DFT results

O(2×2)/Ru(0001) surface with hcp-site O at 1/4 ML coverage, surface Ru atom (bonded to O and 9 Ru, and to N of the adsorbate; 0.9 Å below the adsorbate-free surface's top heavy atom) beside intact adsorbed HfCp(NMe2)3, coverage = 0.99/nm2
functional: r2SCAN+rVV10
Ru-O bond distance: 2.11 angstrom
min. Ru-Ru bond distance: 2.55 angstrom
largest bond length d(Ru–Ru): 2.93 angstrom
r(Ru_surf–N_ads): 2.23 angstrom